Computed values

At the r2SCAN+rVV10 level, Nb$_2$TaTe$_6$ [Cm] shows a mean Bader charge on tantalum atoms of 1.29 e, a mean Bader charge on niobium atoms of 1.11 e and a mean Bader charge on tellurium atoms of -0.59 e.
At the r²SCAN level, AgCl$_9$Cs$_3$Mn$_2$ [P-3m1] shows a Curie temp. of 324 K, a T$_{ord}$ (mean field) of 413 K, a θ$_{CW}$ of 413 K and a width of the magnon spectrum of 71 meV.